crystal  symmetry  case  functional  result
Co4NiPd2  R3m, rhombohedral  (11-20) slab, 3.9 Å thick film  PBEsol  surface formation energy 2.33 J m-2
SrCa2Zn3  P4/mmm  (110) surface, 5.2 Å film  vdW-DF3-opt2  mean density of states in a window of roughly ±0.2 eV centred on E_F 0.742 states/eV per atom
Cu3NaS2Se2Zr  Cmm2, orthorhombic  -  PBEsol  directionally averaged hole effective mass (harmonic mean) 0.937 m0
SrLaCu2Sb2  P-3m1  K substituting for La, 1 in 4  PBEsol  substitution energy 2.07 eV
IrSiTi  P31m, trigonal  manganese incorporated on the titanium sublattice (Mn_Ti), site fraction 1/9  r2SCAN  substitution energy 1.31 eV
C2S2YZr3  P3m1, trigonal  (11-20) slab, 3.4 Å thick film  PET-MAD-S 1.6 (machine-learned potential)  surface formation energy 1.74 J m-2
Ag2In  Cmcm  -  PBEsol  mean density of states in a window of roughly ±0.2 eV centred on E_F 0.270 states/eV per atom
Ca2Pt3Zn  R-3m, rhombohedral  neutral hydrogen in an interstitial position (H_i), 24-atom supercell  vdW-DF3-opt2  mean density of states in a window of roughly ±0.4 eV centred on E_F 0.344 states/eV per atom